Simulation summary

Within r2SCAN+rVV10 on rev-vdW-DF2 geometries, an ordered monolayer of the phosphonic acid C8H19O3P (R-PO(OH)2 → RPO3H* + H*, R = octyl, H* on a surface anion) on HfO2(-111) (monoclinic, clean surface) (2.29 molecules per nm², 1 per cell) (remark: not checked against measurements; protons moved, so the layer isn't quite the equation's product) is found to have a per-molecule reaction energy ΔE_r (from the uncoated surface and gaseous reactant, ΔE_r < 0 favorable) of -4.54 eV.
a pair of neutral K and Cd atoms in vacuum (lowest electronic state found, relative to the separate atoms) was studied in scalar-relativistic MP2 (remark: not checked against measurements), where its pair interaction energy at an interatomic distance of 0.7 Å equals 559.5 eV, its pair interaction energy at an interatomic distance of 0.8 Å equals 335.1 eV, its pair interaction energy at an interatomic distance of 0.9 Å equals 210.3 eV, its pair interaction energy at an interatomic distance of 1 Å equals 137.8 eV, its pair interaction energy at an interatomic distance of 1.1 Å equals 93.05 eV and its pair interaction energy at an interatomic distance of 1.2 Å equals 63.93 eV.
A Hf atom (bonded to 6 O at 2.04 to 2.30 Å and 1 H at 2.07 Å; bonded to the added H; 1.4 Å into the monoclinic HfO2 from the interface) at an O vacancy with added 2 H (charge +2; 0.9 Å into the monoclinic HfO2 from the interface) in a stack of amorphous SiO2 with a monoclinic HfO2(001) overlayer was studied in PBEsol ΔSCF on HSE06 geometries (remark: atoms' shifts narrowly missed their lab check; one small model of the interface; the frozen core made Hf's shifts 21% too large in test molecules), where its Hf 4f core-electron binding energy (CEBE) minus its mean inside the monoclinic HfO2 without the defect equals 1.35 eV, its initial-state term of ΔE_B(Hf 4f) relative to the mean E_B inside defect-free monoclinic HfO2 equals 1.37 eV and its final-state contribution to the Hf 4f core-level shift relative to the average line inside defect-free monoclinic HfO2 equals -0.02 eV.
NMe3 adsorbed on amorphous SiO2 with 4.1 F per nm² (coverage 0.69 per nm², intact) was studied in RPBE-D3//r2SCAN+rVV10 (remark: not checked against measurements; one small patch, and a learned potential made the glass; the surface is metastable, as it has a lower form), where its adsorption energy E_ads (negative = exothermic) equals -0.42 eV.
Within a collision-limit estimate on r2SCAN-D4//PBE0-D3(BJ), the gas-phase reaction Al(SiMe3)Cl2 → AlCl2 + SiMe3 (remark: not checked against measurements) is found to have a maximum possible log10 k∞ at 200 °C, k∞ in s⁻¹ of -11.9, a maximum possible log10 k∞ at 300 °C, k∞ in s⁻¹ of -6.6 and a maximum possible log10 k∞ at 400 °C, k∞ in s⁻¹ of -2.9.
Within LAK on r2SCAN geometries, an O atom (bonded to 1 In and 2 Ga; 3.09 Å from the defect) at an O vacancy (charge +2; the missing O was bonded to 1 In and 2 Ga; nearest metals Ga at 2.0 Å, In at 2.4 Å, Ga at 2.6 Å, Zn at 2.6 Å and In at 3.2 Å) in amorphous oxide with a metal composition of In:Ga:Zn = 1:2:1 (remark: such values missed their lab check; a learned potential made the glass; includes a lasting rearrangement of the glass) is found to have a ¹⁷O NMR quadrupolar coupling parameter C_Q of 4.28 MHz.
Within DFT-r2SCAN, the Al3Sc(111)/Ru(0001) coincidence interface containing interstitial hydrogen (most stable interstitial site, one solute atom per 0.87 nm², matched at 3:13 surface cells, rotated by 16.1°, Ru strained by 2.7% and 2.7%) (remark: not checked against measurements; an idealized interface, with no sites tried inside the Ru) is found to have an E_seg relative to a bulk Al3Sc interstitial site (negative = bound) of -0.64 eV.
non-polar orthorhombic (Pbcn) HfO2 with Al on 12.5% of the cation sites and compensating vacancies on 3.12% of the O sites, with the dopants filling adjacent cation planes in turn, normal to the polar phase's a axis (stress-free, Hf28Al4O62 cell) was studied in r2SCAN+rVV10, where its effective number of nearest neighbors of Al equals 4.7, its average bond distance of Al to its bonded neighbors equals 1.866 Å, its effective number of nearest neighbors of Hf equals 5.8, its average bond distance of Hf to its bonded neighbors equals 2.077 Å, its effective number of nearest neighbors of O equals 2.8 and its average bond distance of O to its bonded neighbors equals 2.046 Å.